smithsonite (ZnCO3) [#167], oxygen self-interstitial
functional: r²SCAN with HSE06 band edges
unpaired electrons (charge +1): 1
unpaired electrons (charge 0): 0.00
unpaired electrons (charge -1): 1
unpaired electrons (charge -2): 0.00

Sr2PO3N [Pnma], O vacancy, site 8d at 0.23 0.53 0.33
functional: DD-RSH-CAM
remark: further charges may be stable
transition level above valence band (+2/+1): 2.34 eV
transition level below conduction band (+2/+1): 4.35 eV
transition level above valence band (+1/0): 2.73 eV
transition level below conduction band (+1/0): 3.95 eV
transition level above valence band (0/-2): 5.72 eV
transition level below conduction band (0/-2): 0.97 eV

In2AsP [#115], arsenic self-interstitial, in the growth that favours it most
functional: r²SCAN+rVV10 with HSE06 band edges
formation energy with Fermi level at valence band top (charge +1): 2.14 eV
formation energy with Fermi level at valence band top (charge 0): 2.88 eV
formation energy with Fermi level at valence band top (charge -1): 3.86 eV

wurtzite AlAs [#186], aluminum self-interstitial
functional: HSE
remark: further charges may be stable
transition level above valence band (+2/+1): 0.50 eV
transition level below conduction band (+2/+1): 1.89 eV
transition level above valence band (+1/0): 2.35 eV
transition level below conduction band (+1/0): 0.04 eV

AgGaP2Se6 [#163], selenium-site arsenic
functional: r²SCAN+rVV10 with HSE06 band edges
zero phonon line (hole capture at charge -1): 0.84 eV
relaxation energy (hole capture at charge -1): 0.22 eV
mean phonon energy (hole capture at charge -1): 23 meV
lower bound on the Huang Rhys factor (hole capture at charge -1): 9.6
classical barrier to nonradiative capture (hole capture at charge -1): 0.42 eV
emission peak if radiative (hole capture at charge -1): 0.61 eV

SrCu2O4 [I41/a], F on O's site, in equilibrium with the phases into which the crystal would decompose
functional: r²SCAN with HSE06 band edges
formation energy with Fermi level in mid gap: 0.78 eV

BiSnBS4 [P21], Si on B's site, in the growth that favours it most
functional: r²SCAN+rVV10 with HSE06 band edges
formation energy with Fermi level at valence band top (charge +1): -0.18 eV
formation energy with Fermi level at valence band top (charge 0): 1.07 eV
formation energy with Fermi level at valence band top (charge -1): 2.65 eV

Ga4SnS7 [#7], tin-site antimony
functional: r²SCAN with HSE06 band edges
emission width at 300 K (hole capture at charge 0): 0.54 eV

KAsOF4 [#14], (11-1) surface, outermost layer F (out of 3 F), subsurface 2 F (out of 3 F) and O
functional: r²SCAN
surface energy: 0.15 J/m2

SrAl2O4 [P63], Pm on Sr's site, site 2b at 1/3 2/3 0.48, in the growth that favours it most
functional: r²SCAN with HSE06 band edges
remark: further charges may be stable
formation energy with Fermi level in mid gap: -0.90 eV

ScRhZn4 [#216], (100) surface, outermost layer 2 Zn, subsurface Sc
functional: r²SCAN
work function: 4.63 eV

Be2Ge2AsP3 [#5], phosphorus-site carbon, site 2b at 0 0.78 0.5
functional: HSE
transition level above valence band (0/-1): 0.04 eV
transition level below conduction band (0/-1): 1.45 eV